DFT results

We ran HSE12 on SnPbSTe in P2/m and found that its theoretical band gap is 0.22 eV. We ran r²SCAN on GaInP2 in Cmmm (at p = 6 GPa) and found that its theoretical band gap is 1.40 eV. In experiments on Ga0.5In0.5P (alloy, F-43m) at ambient pressure, the band gap is 1.98 eV.